Calculated properties

Task: estimate the optB88-vdW//rev-vdW-DF2 result for the reaction Rh(Me-amd)(CO)2* → Rh(CO)2* + Me-amd* on Rh(111) precovered with 5.7 NH per nm² (1.57 nm² cell, Me-amd: N,N'-dimethylacetamidinate) (remark: the same calculation in rev-vdW-DF2 missed its lab check on clean surfaces' barriers; the barrier may be too high, as the path starts above the reactants' lowest state).
Answer: forward barrier E_a,fwd, referenced to the adsorbed reactant 0.46 eV and apparent activation barrier, referenced to the gas-phase reactant -1.94 eV

Q: What does DD-PBE0 on HSE06 geometries give for a Cd atom occupying a Si lattice site in zincblende SiGe (an ordered alloy, charge -1, spin 1/2, about Cs symmetry, nucleus: Ge with 4 Si at 2.39 to 2.40 Å, 3.79 Å from the atom with the most spin) (remark: sensitive to the k-mesh; the isotropic part lacks core polarization)?
A: The isotropic ⁷³Ge hyperfine constant is -5.49 MHz and the uniaxial part (A∥ − A_iso)/2 of the Ge-73 hyperfine tensor is -1.85 MHz.